chlorine-functionalized SiO2(101) in the α-cristobalite phase with 4.9 Cl per nm², reaction Cl* + BuSH → SBu* + HCl (BuSH = butanethiol), 1.63 nm² cell, gas at 10 Pa
functional: transition-state theory on optB88-vdW//r2SCAN+rVV10
remark: not checked against measurements
−kB d ln k_des/d(1/T) of the gaseous product at 250 °C: 0.30 eV
base-10 logarithm of the product desorption rate constant in s⁻¹ at 250 °C: 12.0